Calculated properties

1. amorphous SiO2 with 4.1 OH groups per square nanometer, reaction O-H* + O-Hf(NEtMe)3* → (O)2Hf(NEtMe)2* + HNEtMe (later ligand exchange; following O-H* + Hf(NEtMe)4 → O-Hf(NEtMe)3* + HNEtMe; the grafted Hf is bonded to one O of the surface), A = 1.45 nm² per surface cell: HSE06-D3(BJ)//r²SCAN+rVV10 (remark: r2SCAN+rVV10 missed its lab check on barriers; may be largely strain; one patch of a glass that a learned potential made) activation barrier 0.15 eV, reverse reaction barrier relative to the adsorbed product state 0.79 eV, effective energy barrier including the desorption step (largest climb from any state to any later state) 0.53 eV
2. Si(110), with one H on each top Si atom, reaction Si-H* + MoO2Cl2 → Si-Cl* + MoHO2Cl, 1.25 nm² cell: optB88-vdW//r²SCAN+rVV10 (remark: not checked against measurements) adsorbed-product state energy with respect to the isolated reactants 0.05 eV, reaction energy between isolated reactants and isolated products 0.50 eV, byproduct desorption energy, E_des 0.45 eV
3. carbon-bridged OSG (SiCOH) with bridging CH2:O = 1:3 (model Si32C16O48H32), reaction Si-C + H2 → Si-H + H-C of one molecule with one Si-C bond, single site chosen for a low-energy transition state: bond length 1.86 Å, Si under attack with 1 O and 3 C neighbors, departing C with 2 H and 2 Si neighbors and angles to the bond of 99°, 107° and 132°: r²SCAN on r²SCAN+rVV10 geometries (remark: barely checked against measurements; the glass is a bond-switching model; other bonds change too; probably about 0.2 eV too low, to judge by coupled cluster on molecules) TS energy (relative to the isolated molecule and bare glass) 2.75 eV, reaction barrier measured from the molecule's most stable state beside the bond 2.66 eV
4. gaseous GaMe(NMe2)⁻, anion of: (dimethylamido)(methyl)gallium: ωB97M-V//ωB97X-D3(BJ) spin multiplicity of the lowest electronic state 1
5. Si-site C at the symmetric tilt grain boundary with (114) boundary plane and [1-10] tilt axis in C11b WSi2, Γ = 1/0.82 atoms/nm²: RPBE (remark: not checked against measurements) solute-induced change in the work of separation per solute atom in the Rice-Wang model, solute staying where cleavage leaves it (negative = embrittling) 0.70 eV
6. unsupported (001) nanosheet comprising 6 cationic layers of m-Hf0.5Zr0.5O2 (P21/c), layered Hf/Zr ordering, 1 adsorbed HF per face, 27 Å² surface cell: one-shot HSE06 on r²SCAN+rVV10 orbitals and geometries (remark: not checked against measurements; sensitive to the arrangement of H; the k-mesh can miss a band edge) IE (higher-E_vac face) 8.68 eV, lower of the two faces' vacuum levels minus the valence band edge energy 8.57 eV, electron affinity Eea of the termination with the higher vacuum energy 3.03 eV, electron affinity (E_vac − EC), lower-E_vac surface 2.92 eV, calculated Eg (counting any surface states) 5.65 eV
7. gaseous Ni(CO)3(thf), name: tricarbonyl(tetrahydrofuran)nickel: binary-encounter-Bethe (BEB) theory on Hartree-Fock orbitals with an ωB97M-V threshold (remark: not checked against measurements; its ionization threshold is unsure; Hartree-Fock's electronic state may differ from DFT's) total ionization cross section at an incident electron energy of 8 eV 0.0565 Å², total ionization cross section at an incident electron energy of 10 eV 0.247 Å², total ionization cross section at an incident electron energy of 12 eV 0.586 Å², total ionization cross section at an incident electron energy of 15 eV 1.57 Å², total ionization cross section at an incident electron energy of 20 eV 4.81 Å², total ionization cross section at an incident electron energy of 30 eV 11.5 Å²
8. glassy AlN, reaction Al-N + HF → Al-F + H-N of one molecule with one Al-N bond, at one 1.86 Å bond picked as typical, with the attacked Al bonded to 4 N, and the leaving N to 4 Al at angles of 84°, 112° and 136° to the bond, in the product: r²SCAN+rVV10 (remark: a learned potential made the glass; other bonds change too; the molecule falls apart with no barrier; the attacked bond doesn't fully break) net charge on the attacked Al by Bader partitioning 2.44 e, Bader charge on the leaving N atom -1.94 e, Bader charge of the fluorine from the molecule -0.93 e, q_Bader(transferred H) 0.30 e
9. the aqueous oxidation of the Ge-Ge bond of GeHF2-GeH3 (a cluster model of germanium) by H2O2, 3 further explicit waters, etchant at 1 mol/L, multistep oxidation: ωB97M-V/C-PCM//B3LYP-D4 (remark: this method missed its lab check; ωB97M-V's barriers for Ge and SiGe are far above those from measured etch rates) maximum Gibbs energy rise from the reactants or any minimum to a later transition state at 25 °C 112.5 kJ mol⁻¹, log₁₀(k_TST/s⁻¹) per bond (25 °C, [etchant] = 1 M) -6.9
10. hydrogenated amorphous silicon carbide (SiC:H) with 42% H (modelled as Si40C44H60), reaction Si-Si + H2 → Si-H + H-Si of one molecule with one Si-Si bond, at one 2.41 Å bond picked as typical, with the attacked Si bonded to 3 C and 1 Si, and the leaving Si to 3 C and 1 Si at angles of 100°, 104° and 118° to the bond: PBE0-D3(BJ) on r²SCAN+rVV10 geometries (remark: barely checked against measurements; the glass is a bond-switching model; other bonds change too; probably about 0.2 eV too low, to judge by coupled cluster on molecules; the highest of 4 saddles; the search may have missed a lower form) TS energy (relative to the isolated molecule and bare glass) 4.05 eV
11. Li + O system (two neutral atoms in free space), putative electronic ground state: scalar-relativistic r²SCAN E_HOMO at R = 1.2 Å -6.17 eV, E_HOMO at R = 1.3 Å -5.82 eV
12. gas-phase dissociative ionization e⁻ + Mo(cod)(CO) → Mo(cod)⁺ + CO + 2 e⁻, cod: 1,5-cyclooctadiene: ωB97M-V//ωB97X-D3(BJ) (remark: not checked against measurements; far from the other functionals; a ground state's spin is unsure) 0 K thermochemical limit for the reaction 7.45 eV